First-principles data

At the VASP (PBEsol with hybrid band edges) level, Ge grown at 900 °C and doped with Be to 10^17 cm⁻³ (remark: in holes, at the solubility limit) shows a log10 of the doping limit per cm³ of 19.61. According to VASP (PBEsol, Makov-Payne), AlGaN of 80% aluminum composition grown at 900 °C and Δμ(N) = −1 eV with 10^19.5 silicon atoms per cm³ (remark: the most electrons that any dose of the donor gives) has a log10 of the doping limit per cm³ of 18.89. According to VASP (PBEsol), CdTe with P impurities at 10^16.9 cm⁻³, grown at 650 °C under conditions corresponding to 1 on a scale from anion-poor (0) to anion-rich (1) (remark: in holes, at the solubility limit) has a log10 of the doping limit per cm³ of 17.52. According to VASP (PBEsol with hybrid band edges), MoS<sub>2</sub> with As impurities at 10^18.35 cm⁻³, grown at 675 °C under conditions corresponding to 1 on a scale from anion-poor (0) to anion-rich (1) (remark: in holes, at the solubility limit) has a log10 of the doping limit per cm³ of 12.59. According to HSE (25% exact exchange in Si, 33% in Ge) defect energies with mass action, Ge, doped with 10^20.29 cm⁻³ Ga, grown at 550 °C (remark: in holes, at the solubility limit) has a log10 of the doping limit per cm³ of 20.40. According to VASP (PBEsol with hybrid band edges), SiGe alloy (Ge content: 30%, Al concentration: 10^18.65/cm³, growth: 900 °C in 10^−1.5 bar hydrogen, post-growth anneal: 725 °C) (remark: in holes, at the solubility limit) has a log10 of the doping limit per cm³ of 19.48. According to VASP (PBEsol with hybrid band edges), GaAs with 40% GaP, doped with 10^17.9 cm⁻³ Be, grown at 1000 °C with anion share 0.7 (remark: in holes, at the solubility limit) has a log10 of the doping limit per cm³ of 19.88. At the VASP (PBEsol) level, BAs, doped with 10^18.2 cm⁻³ Be, grown at 825 °C with anion share 1 and 10^−3.5 bar of hydrogen, annealed at 575 °C (remark: in holes, at the solubility limit) shows a log10 of the doping limit per cm³ of 19.72. According to VASP (PBEsol with hybrid band edges), SnSe, doped with 10^16.3 cm⁻³ Ag, grown at 300 °C with anion share 1 (remark: in holes, at the solubility limit) has a log10 of the doping limit per cm³ of 18.20. According to our DFT code (r2SCAN), WS<sub>2</sub> with Ta impurities at 10^20.61 cm⁻³, grown at 1100 °C under conditions corresponding to 0.8 on a scale from anion-poor (0) to anion-rich (1) (remark: in holes, at the solubility limit) has a log10 of the doping limit per cm³ of 20.82. According to HSE06 defect energies in mass action, aluminum-doped 4H-SiC with a doping concentration of 10^19 cm⁻³, annealed at 1200 °C after growth at 2000 °C, an anion share of 1 and a hydrogen pressure of 10^−1 bar (remark: hydrogen from H2 or its compound with the anion, whichever gives it the lower chemical potential; in holes, at the solubility limit) has a log10 of the doping limit per cm³ of 19.03. At the VASP (PBEsol with hybrid band edges) level, GaSb, doped with 10^18.92 cm⁻³ Cd, grown at 400 °C with anion share 0.7 (remark: in holes, at the solubility limit) shows a log10 of the doping limit per cm³ of 19.31. At the VASP (PBEsol with hybrid band edges) level, GaSb–GaAs alloy (45% GaAs) doped with Zn to 10^17.8 cm⁻³, grown at 700 °C, anion share 0.7 and a hydrogen partial pressure of 10^−1 bar, with a post-growth anneal at 450 °C (remark: in holes, at the solubility limit) shows a log10 of the doping limit per cm³ of 20.24. At the VASP (PBEsol with hybrid band edges) level, Na-doped (10^18.9 cm⁻³) SnS alloyed with 50% SnSe and grown at 450 °C with an anion share of 1 (remark: in holes, at the solubility limit) shows a log10 of the doping limit per cm³ of 20.03. According to VASP (PBEsol with hybrid band edges), Na-doped (10^19.86 cm⁻³) SnSe alloyed with 35% SnS and grown at 480 °C with an anion share of 1 (remark: in holes, at the solubility limit) has a log10 of the doping limit per cm³ of 20.07. According to VASP (PBEsol with hybrid band edges), SnSe with Na impurities at 10^15.4 cm⁻³, grown at 450 °C under conditions corresponding to 0.2 on a scale from anion-poor (0) to anion-rich (1) (remark: in holes, at the solubility limit) has a log10 of the doping limit per cm³ of 19.48. At the VASP (PBEsol with hybrid band edges) level, GaAs with Be impurities at 10^19.9 cm⁻³, grown at 1000 °C under conditions corresponding to 0.65 on a scale from anion-poor (0) to anion-rich (1) (remark: in holes, at the solubility limit) shows a log10 of the doping limit per cm³ of 20.35. At the VASP (PBEsol) level, the 4H polytype of SiC containing 10^18.8 Al dopant atoms/cm³ after growth at 1725 °C in a 10^−1 bar hydrogen ambient with anion share 0.9 (remark: hydrogen from H2 or its compound with the anion, whichever gives it the lower chemical potential; in holes, at the solubility limit) shows a log10 of the doping limit per cm³ of 19.90. According to HSE (33% exact exchange) defect energies in mass action, ZnTe with As impurities at 10^17.4 cm⁻³, grown at 950 °C under conditions corresponding to 0.5 on a scale from anion-poor (0) to anion-rich (1) (remark: in holes, at the solubility limit) has a log10 of the doping limit per cm³ of 19.31. According to VASP (PBEsol), CuGaSe2 with 40% CuGaS2, doped with 10^20.55 cm⁻³ Zn, grown at 950 °C with anion share 1 and copper share 1 (remark: in holes, at the solubility limit) has a log10 of the doping limit per cm³ of 21.06. At the VASP (PBEsol) level, GaP doped to 10^18.9 cm⁻³ with magnesium, grown at 1000 °C in 10^−2 bar of hydrogen with the anion chemical potential a fraction 0.8 of the way from the anion-poor to the anion-rich limit, and subsequently annealed at 500 °C (remark: in holes, at the solubility limit) shows a log10 of the doping limit per cm³ of 19.38. According to HSE06 defect energies in mass action, GaSe with Cd impurities at 10^17.1 cm⁻³, grown at 700 °C under conditions corresponding to 1 on a scale from anion-poor (0) to anion-rich (1) (remark: in holes, at the solubility limit) has a log10 of the doping limit per cm³ of 15.49. At the VASP (PBEsol with hybrid band edges) level, MoSe<sub>2</sub> with Nb impurities at 10^19.8 cm⁻³, grown at 1100 °C under conditions corresponding to 0.76 on a scale from anion-poor (0) to anion-rich (1) (remark: in holes, at the solubility limit) shows a log10 of the doping limit per cm³ of 20.77. According to VASP (PBEsol with hybrid band edges), WSe<sub>2</sub> with Ta impurities at 10^20.65 cm⁻³, grown at 500 °C under conditions corresponding to 0.6 on a scale from anion-poor (0) to anion-rich (1) (remark: in holes, at the solubility limit) has a log10 of the doping limit per cm³ of 19.70. At the VASP (PBEsol with hybrid band edges) level, SnO with Tl impurities at 10^17.5 cm⁻³, grown at 450 °C under conditions corresponding to 1 on a scale from anion-poor (0) to anion-rich (1) (remark: in holes, at the solubility limit) shows a log10 of the doping limit per cm³ of 18.90. At the HSE (33% exact exchange) defect energies in mass action level, GaAs with Zn impurities at 10^19.2 cm⁻³, grown at 800 °C under conditions corresponding to 0.94 on a scale from anion-poor (0) to anion-rich (1) (remark: in holes, at the solubility limit) shows a log10 of the doping limit per cm³ of 19.52. At the VASP (PBEsol with hybrid band edges) level, SnS doped to 10^19.6 cm⁻³ with sodium, grown at 500 °C in 10^−4 bar of hydrogen with the anion chemical potential a fraction 1 of the way from the anion-poor to the anion-rich limit, and subsequently annealed at 350 °C (remark: hydrogen from H2 or its compound with the anion, whichever gives it the lower chemical potential; in holes, at the solubility limit) shows a log10 of the doping limit per cm³ of 20.23. According to VASP (PBEsol with hybrid band edges), GaSb doped to 10^19.95 cm⁻³ with zinc, grown at 700 °C in 10^−1 bar of hydrogen with the anion chemical potential a fraction 0.7 of the way from the anion-poor to the anion-rich limit, and subsequently annealed at 400 °C (remark: in holes, at the solubility limit) has a log10 of the doping limit per cm³ of 20.40. According to HSE with 33% exact exchange, CuGaSe2, doped with 10^19.4 cm⁻³ Zn, grown at 375 °C with anion share 1 and copper share 1 (remark: in holes, at the solubility limit) has a log10 of the doping limit per cm³ of 19.12. According to VASP (PBEsol with hybrid band edges), ZnTe doped to 10^17.4 cm⁻³ with phosphorus, grown at 1000 °C in 10^0 bar of hydrogen with the anion chemical potential a fraction 0.5 of the way from the anion-poor to the anion-rich limit, and subsequently annealed at 400 °C (remark: in holes, at the solubility limit) has a log10 of the doping limit per cm³ of 19.15. At the DFT code (r2SCAN) level, Nb-doped (10^20.6 cm⁻³) WS<sub>2</sub> alloyed with 20% MoS<sub>2</sub> and grown at 1000 °C with an anion share of 0.87 (remark: in holes, at the solubility limit) shows a log10 of the doping limit per cm³ of 20.82. According to VASP (PBEsol with hybrid band edges), ZnTe–MgTe alloy (3% MgTe) doped with P to 10^18.3 cm⁻³, grown at 1000 °C, anion share 0.55 and a hydrogen partial pressure of 10^0 bar, with a post-growth anneal at 450 °C (remark: in holes, at the solubility limit) has a log10 of the doping limit per cm³ of 19.07.